First-principles data

Compound; Case; Theory; Remark; Initial-state O 1s core-level binding energy shift relative to the O average in the defect-free film [eV]; O 1s BE shift (initial state only, same atom, defective minus pristine) [eV]
amorphous InGaZnO_x (In/Ga/Zn molar ratio 1/3/6); "O atom (bonded to 1 Ga and 2 Zn; 1.73 Å from the defect) at interstitial H (charge +1; as a hydroxyl; nearest metals Zn at 2.4 Å, Zn at 2.5 Å, Zn at 2.7 Å, Ga at 2.9 Å and In at 2.9 Å)"; r2SCAN; "not checked against measurements; a learned potential made the glass; without the cell's charged background, about 0.2 eV higher per unit of positive charge; with the core hole its sign may differ"; -0.24; 0.48
amorphous InGaZnO_x (In/Ga/Zn molar ratio 2/1/2); "O atom (bonded to 3 In and 1 Zn; 3.20 Å from the defect) at interstitial H (charge +1; as a hydroxyl; nearest metals In at 2.6 Å, In at 2.7 Å, Zn at 2.7 Å, Zn at 2.8 Å and Zn at 3.0 Å)"; r2SCAN; "not checked against measurements; a learned potential made the glass; without the cell's charged background, about 0.2 eV higher per unit of positive charge; with the core hole its sign may differ"; 0.21; 0.10